Computed values

SrCaSi in Pnma, Ca vacancy defect, in the growth that favours it most by r2SCAN with HSE06 band edges (remark: further charges may be stable) => defect formation energy at mid-gap 1.83 eV
NbRhGe in F$\bar{4}$3m, Al-on-Ge substitution, in the growth that favours it most by r2SCAN with HSE06 band edges => defect formation energy at mid-gap 1.28 eV
AgCuGa2Te2Se2 in C2, F on Te's site, in the growth that favours it most by r2SCAN+rVV10 with HSE06 band edges => defect formation energy at mid-gap 1.64 eV
Nb2SiTe4 in P21/c, Br on Te's site, site 4e at 0.12 0.73 0.88, in the growth that favours it most by r2SCAN+rVV10 with HSE06 band edges => defect formation energy at mid-gap 1.16 eV
α-GeTe, Li-on-Ge substitution, in the growth that favours it most by r2SCAN+rVV10 with HSE06 band edges => defect formation energy at mid-gap -0.27 eV
ordered In$_{1.5}$Ga$_{0.5}$O$_{3}$ in Ia$\bar{3}$, O self-interstitial, in the growth that favours it most by r2SCAN with HSE06 band edges => defect formation energy at mid-gap 2.80 eV
Ba4TiSb4 in P42/nmc, Ta on Ti's site, in the growth that favours it most by r2SCAN+rVV10 with HSE06 band edges (remark: further charges may be stable) => defect formation energy at mid-gap 0.81 eV
La4Zr3O12 in P1, Mg on La's site, site 1a at 0.56 0.09 0.26, in the growth that favours it most by r2SCAN with HSE06 band edges (remark: further charges may be stable) => defect formation energy at mid-gap 0.77 eV
SrAl2GeO6 in C2/c, Sr vacancy, in the growth that favours it most by r2SCAN with HSE06 band edges (remark: further charges may be stable) => defect formation energy at mid-gap 2.05 eV
monoclinic ZrO$_{2}$ in P2$_{1}$/c, Al in an interstitial position, in the growth that favours it most by r2SCAN with HSE06 band edges (remark: further charges may be stable) => defect formation energy at mid-gap -1.06 eV
HgCd$_{2}$S$_{3}$ in Cmc2$_{1}$, S vacancy defect, site 4a at 0 0.17 0.62, in the growth that favours it most by r2SCAN+rVV10 with HSE06 band edges (remark: further charges may be stable) => defect formation energy at mid-gap 1.32 eV
ordered Hg$_{0.5}$Zn$_{0.5}$Te in P$\bar{4}$m2, H in an interstitial position, in the growth that favours it most by r2SCAN+rVV10 with HSE06 band edges (remark: further charges may be stable) => defect formation energy at mid-gap 1.66 eV
In$_{2}$TiO$_{5}$ in Pnma, In on the Ti site, in the growth that favours it most by r2SCAN with HSE06 band edges => defect formation energy at mid-gap 2.05 eV
α-quartz-type AlPO$_{4}$, H in an interstitial position, in the growth that favours it most by r2SCAN with HSE06 band edges => defect formation energy at mid-gap 1.92 eV
Na3BP2 in P21/c, interstitial Na, in the growth that favours it most by r2SCAN with HSE06 band edges (remark: further charges may be stable) => defect formation energy at mid-gap 0.39 eV
SrCuSbOSe$_{2}$ in P2$_{1}$/m, Li-on-Sr substitution, in the growth that favours it most by r2SCAN with HSE06 band edges => defect formation energy at mid-gap 0.20 eV
Sc2Mo3O12 in Pbcn, interstitial H, in the growth that favours it most by r2SCAN with HSE06 band edges => defect formation energy at mid-gap 0.07 eV
Sr4Se3S in P4/mmm, F on Se's site, site 2g at 0 0 0.25, in the growth that favours it most by r2SCAN+rVV10 with HSE06 band edges (remark: further charges may be stable) => defect formation energy at mid-gap -0.13 eV
1T-ZrSe$_{2}$ in P$\bar{3}$m1, Li in an interstitial position, in the growth that favours it most by r2SCAN+rVV10 with HSE06 band edges => defect formation energy at mid-gap -0.51 eV
BiBO3 in P21/c, Si on B's site, in the growth that favours it most by r2SCAN with HSE06 band edges => defect formation energy at mid-gap 1.50 eV
rocksalt BaS in Fm$\bar{3}$m, Y-on-Ba substitution, in the growth that favours it most by r2SCAN+rVV10 with HSE06 band edges => defect formation energy at mid-gap -1.00 eV
tetragonal SrTiO$_{3}$, Sr self-interstitial, in the growth that favours it most by r2SCAN with HSE06 band edges (remark: By its imaginary polar vibration the perfect crystal would distort at 0 K, and these numbers are for the undistorted form) => defect formation energy at mid-gap 3.47 eV
wurtzite GaN in P6$_{3}$mc, Ca-on-Ga substitution, in the growth that favours it most by r2SCAN with HSE06 band edges (remark: further charges may be stable) => defect formation energy at mid-gap 2.35 eV
pyrite-type PtAs$_{2}$, N-on-As substitution, in the growth that favours it most by r2SCAN with HSE06 band edges => defect formation energy at mid-gap 3.33 eV
ordered Cd$_{0.125}$Zn$_{0.875}$Se in F$\bar{4}$3m, Cd vacancy defect, in the growth that favours it most by r2SCAN with HSE06 band edges (remark: further charges may be stable) => defect formation energy at mid-gap 1.00 eV
alpha-quartz-type BAsO$_{4}$, Si-on-As substitution, in the growth that favours it most by r2SCAN with HSE06 band edges (remark: further charges may be stable) => defect formation energy at mid-gap 0.64 eV
Ba$_{2}$Bi$_{2}$O$_{7}$ in Imma, O vacancy defect, site 8h at 0 0.09 0.29, in equilibrium with the phases into which the crystal would decompose by r2SCAN with HSE06 band edges (remark: further charges may be stable) => defect formation energy at mid-gap -0.29 eV
PdSO$_{4}$ in C2/c, Cu in an interstitial position, in the growth that favours it most by r2SCAN with HSE06 band edges (remark: further charges may be stable) => defect formation energy at mid-gap 1.79 eV
Cu$_{2}$CdGeSe$_{2}$S$_{2}$ in Fmm2, S vacancy defect, in the growth that favours it most by r2SCAN with HSE06 band edges (remark: further charges may be stable) => defect formation energy at mid-gap 1.47 eV
Fr$_{4}$ReN$_{3}$ in C2/c, N vacancy defect, site 4e at 0 0.85 0.25, in equilibrium with the phases into which the crystal would decompose by r2SCAN+rVV10 with HSE06 band edges (remark: The perfect crystal gains by a distortion that a defect or a carrier set off in another calculation, so it is probably unstable at 0 K, and these numbers are for the undistorted form) => defect formation energy at mid-gap 1.69 eV
diamond-cubic Ge, Mo in an interstitial position, in the growth that favours it most by r2SCAN with HSE06 band edges => defect formation energy at mid-gap 4.39 eV
ZnTe in P6$_{3}$mc, Zn self-interstitial, in the growth that favours it most by r2SCAN+rVV10 with HSE06 band edges (remark: further charges may be stable) => defect formation energy at mid-gap 2.04 eV